Simulation summary

Pd₆CuAu (space group P2/m, No. 10) by PBEsol+SOC → mean density of states in a window of roughly ±0.2 eV centred on E_F 1.487 states/eV per atom
PdTa2Te5Se (space group Cm) by optB88-vdW → E_f -0.40 eV/atom
SrMgO₄ (space group C2, No. 5) by DFT-r2SCAN → hole effective mass (harmonic mean over directions) 1.831 m_e, median optical transition energy 10.15 eV
tantalum monoboride (space group Fm-3m, No. 225) by DFT-r2SCAN → ρ 13.23 g/cm3, ⟨d_NN⟩ 2.292 Å, unit-cell parameter a 4.584 Å, average distance from the B site to its 6 nearest neighbors 2.292 Å [experimental value: TaB (CrB type, Cmcm): density = 14.29 g/cm³ (X-ray)]
NaRuFeP₂ (space group C2, No. 5) by PET-OMat-S (machine-learned potential) → bulk elastic modulus 96 GPa
Ag₂AlGaO₄ (space group R-3m, No. 166) by DFT-r2SCAN → elastic stiffness coefficient c33 478.8 GPa, elastic stiffness coefficient c44 15.15 GPa, ν_H 0.351
C₁₄H₁₄N₄O₄ (space group P-1, No. 2) by HSE06+D3(BJ) → calculated lowest direct band-gap energy E_dir 3.186 eV
Ag₂Sn₅ (space group C2/m, No. 12) by AM05 → E_f 0.05 eV/atom